Computed values

clean (001) surface of germanium with 2×1 periodicity, reaction SiH3CH3(g) → SiH2CH3* + H* (dissociative adsorption) at neighbouring atoms of two dimers in one row (bare Ge and bare Ge), 2.56 nm² cell | transition-state theory on rev-vdW-DF2//r²SCAN+rVV10 (remark: r2SCAN+rVV10 missed its lab check on barriers) | log10 of the reaction rate per free site in s⁻¹ from the gas at 1 Torr and 300 °C -0.3 | log10 of the reaction rate per free site in s⁻¹ from the gas at 1 Torr and 400 °C 0.0 | log10 of the reaction rate per free site in s⁻¹ from the gas at 1 Torr and 500 °C 0.3 | log k (base 10, s⁻¹) referenced to the adsorbed state, T = 300 °C 6.9 | log k (base 10, s⁻¹) referenced to the adsorbed state, T = 400 °C 7.7 | log k (base 10, s⁻¹) referenced to the adsorbed state, T = 500 °C 8.2
hydroxylated (101) face of α-cristobalite (SiO₂) bearing 4.9 Q³ silanols per nm², etch step (*O)3Si(NH2) + H2O(g) → (*O)2Si(NH2)(OH) + *OH (H2O breaking the Si-O back bond), 1.63 nm² cell | transition-state theory on RPBE//r²SCAN+rVV10 (remark: r2SCAN+rVV10 missed its lab check on barriers) | log10 of the reaction rate per free site in s⁻¹ from the gas phase at 1 Torr and 25 °C -25.0 | log10 of the reaction rate per free site in s⁻¹ from the gas phase at 1 Torr and 250 °C -13.6 | log10 of the reaction rate per free site in s⁻¹ from the gas phase at 1 Torr and 600 °C -7.5 | decadic logarithm of the barrier-crossing rate constant in s⁻¹ from the adsorbed state at 25 °C -18.2 | decadic logarithm of the barrier-crossing rate constant in s⁻¹ from the adsorbed state at 250 °C -5.3
H/Si(110) at a coverage of one H on every top-layer Si atom, etch step (*Si)(*SiH)2SiH + H2O(g) → (*Si)(*SiH)2Si(OH) + H2(g) (H2O replacing H), 1.25 nm² cell | transition-state theory on r²SCAN+rVV10 (remark: this method missed its lab check on barriers) | log10 of the reaction rate per free site in s⁻¹ from the gas phase at 1 Torr and 25 °C -19.9 | log10 of the reaction rate per free site in s⁻¹ from the gas phase at 1 Torr and 250 °C -10.4 | log10 of the reaction rate per free site in s⁻¹ from the gas phase at 1 Torr and 600 °C -5.3 | decadic logarithm of the barrier-crossing rate constant in s⁻¹ from the adsorbed state at 25 °C -14.0
otherwise hydrogen-covered silicon (001)-(2×1) surface, reaction NH3(g) → NH2* + H* (dissociative adsorption; NH2 goes to the Si atom and H to the Ge atom) at the two atoms of one dimer (bare Si and bare Ge), 2.36 nm² cell | transition-state theory on ωB97M-V//r²SCAN+rVV10 (remark: r2SCAN+rVV10 missed its lab check on barriers) | log10 of the reaction rate per free site in s⁻¹ from the gas at 1 Torr and 600 °C 4.5 | log10 of the reaction rate per free site in s⁻¹ from the gas at 1 Torr and 800 °C 4.2 | log10 of the reaction rate per free site in s⁻¹ from the gas at 1 Torr and 1000 °C 4.0 | log k (base 10, s⁻¹) referenced to the adsorbed state, T = 400 °C 5.1 | log k (base 10, s⁻¹) referenced to the adsorbed state, T = 600 °C 6.9 | log k (base 10, s⁻¹) referenced to the adsorbed state, T = 800 °C 8.0
otherwise clean InP(001)-2×4 with mixed dimers, reaction AsH3(g) + Cl* → AsH2* + HCl(g) (exchange with a surface group; the molecule's H atom bonds to the surface group's Cl atom, and the rest of the molecule stays on the surface) at a surface In atom, a neighbouring P bears H, 2.77 nm² cell | transition-state theory on rev-vdW-DF2//r²SCAN+rVV10 (remark: not checked against measurements; the barrier may be largely the molecule's release from another site; the products lie above the transition state) | log10 of the reaction rate per free site in s⁻¹ from the gas at 1 Torr and 400 °C -1.1 | log10 of the reaction rate per free site in s⁻¹ from the gas at 1 Torr and 550 °C -0.5 | log10 of the reaction rate per free site in s⁻¹ from the gas at 1 Torr and 700 °C 0.0 | log k (base 10, s⁻¹) referenced to the adsorbed state, T = 400 °C 6.0 | log k (base 10, s⁻¹) referenced to the adsorbed state, T = 550 °C 7.0 | log k (base 10, s⁻¹) referenced to the adsorbed state, T = 700 °C 7.6
GaAs(001)-β2(2×4), clean, reaction H2S(g) → SH* + H* (dissociative adsorption; SH goes to the Ga atom and H to the As atom) at a threefold atom at the trench's edge and the dimer atom that it bears (bare Ga and bare As), 2.55 nm² cell | transition-state theory on RPBE//r²SCAN+rVV10 (remark: r2SCAN+rVV10 missed its lab check on barriers) | log10 of the reaction rate per free site in s⁻¹ from the gas at 1 Torr and 400 °C -1.2 | log10 of the reaction rate per free site in s⁻¹ from the gas at 1 Torr and 550 °C -0.5 | log10 of the reaction rate per free site in s⁻¹ from the gas at 1 Torr and 700 °C 0.0
H-covered silicon (001) surface with 2×1 periodicity, apart from the reaction site, containing one subsurface P atom just under the reaction site, reaction SiH2Cl2(g) → SiH2Cl* + Cl* (dissociative adsorption) at the two atoms of one dimer (bare Si and bare Si), 2.36 nm² cell | transition-state theory on HSE06-D3(BJ)//r²SCAN+rVV10 (remark: r2SCAN+rVV10 missed its lab check on barriers; a lower path may exist; its electronic state is in doubt) | log10 of the reaction rate per free site in s⁻¹ from the gas at 1 Torr and 400 °C 2.7 | log10 of the reaction rate per free site in s⁻¹ from the gas at 1 Torr and 600 °C 2.5 | log10 of the reaction rate per free site in s⁻¹ from the gas at 1 Torr and 800 °C 2.4 | log10 of the reaction rate per free site in s⁻¹ from the gas at 1 Torr and 1000 °C 2.3 | log k (base 10, s⁻¹) referenced to the adsorbed state, T = 400 °C 10.3 | log k (base 10, s⁻¹) referenced to the adsorbed state, T = 600 °C 10.6
otherwise H-covered 4H-SiC(0001̄), reaction C2H2(g) → C2H2* (addition to dangling bonds; one C atom bonds to the bare site) at a bare C atom, a neighbouring C bears H, 0.98 nm² cell | transition-state theory on HSE06-D3(BJ)//r²SCAN+rVV10 with a ωB97M-V cluster correction (remark: r2SCAN+rVV10 missed its lab check on barriers) | log10 of the reaction rate per free site in s⁻¹ from the gas at 1 Torr and 1100 °C 3.6 | log10 of the reaction rate per free site in s⁻¹ from the gas at 1 Torr and 1350 °C 3.7 | log10 of the reaction rate per free site in s⁻¹ from the gas at 1 Torr and 1600 °C 3.8
β-Si₃N₄(0001) surface with 6.0 NH₂ and 6.0 NH groups per nm², etch step (*N)2SiF2 + H2(g) → (*N)SiHF2 + *NH (H2 breaking the Si-N back bond; once the site has reacted with 1 HF; the site also has a dative bond to *NH2), 1.50 nm² cell | transition-state theory on ωB97M-V//r²SCAN+rVV10 with a CCSD(T) cluster correction (remark: r2SCAN+rVV10 missed its lab check on barriers) | log10 of the reaction rate per free site (s⁻¹) from the gas at 1 Torr and 25 °C -28.5 | log10 of the reaction rate per free site (s⁻¹) from the gas at 1 Torr and 250 °C -14.8 | log10 of the reaction rate per free site (s⁻¹) from the gas at 1 Torr and 600 °C -7.5
bare titanium (0001) facet, etch step CHF3(g) → CHF (on 3 Ti) + 2 F (each on 3 Ti) (CHF3 breaking its C-F bond), 1.19 nm² cell | transition-state theory on RPBE//r²SCAN+rVV10 (remark: not checked against measurements; its electronic state is in doubt; r2SCAN+rVV10's magnetism here may be an artefact) | log10 of the reaction rate per free site (s⁻¹) from the gas at 1 Torr and 25 °C -11.4 | log10 of the reaction rate per free site (s⁻¹) from the gas at 1 Torr and 250 °C -5.3 | log10 of the reaction rate per free site (s⁻¹) from the gas at 1 Torr and 600 °C -1.8
amorphous HfF4, ligand transfer F* + SiCl4 → Cl* + SiFCl3, which hands Cl to a top Hf atom (originally bonded to 6 F), 1.39 nm² cell | transition-state theory on ωB97M-V//r²SCAN+rVV10 (remark: r2SCAN+rVV10 missed its lab check on barriers; one site of one small amorphous model) | log10 of the reaction rate per free site (s⁻¹) from the gas at 1 Torr and 150 °C -2.2 | log10 of the reaction rate per free site (s⁻¹) from the gas at 1 Torr and 250 °C -1.7 | log10 of the reaction rate per free site (s⁻¹) from the gas at 1 Torr and 350 °C -1.4 | common logarithm of the elementary-step rate constant in s⁻¹ at 150 °C, referenced to the adsorbed state 3.1 | common logarithm of the elementary-step rate constant in s⁻¹ at 250 °C, referenced to the adsorbed state 4.6 | common logarithm of the elementary-step rate constant in s⁻¹ at 350 °C, referenced to the adsorbed state 5.6
AlN(10-10), with one NH2 on each top Al and one H on each top N, reaction N-AlMe2* + NH2 → N-AlMe(CH2)* + NH3 (hydrogen abstraction by a radical; following N-H* + AlMe3 → N-AlMe2* + CH4; the grafted Al is bonded to one N and one NH2 of the surface), 0.93 nm² cell | transition-state theory on rev-vdW-DF2//r²SCAN+rVV10 (remark: not checked against measurements) | log10 of the reaction rate per free site (s⁻¹) from the gas phase at 1 Torr and 300 °C 4.9 | log10 of the reaction rate per free site (s⁻¹) from the gas phase at 1 Torr and 400 °C 4.7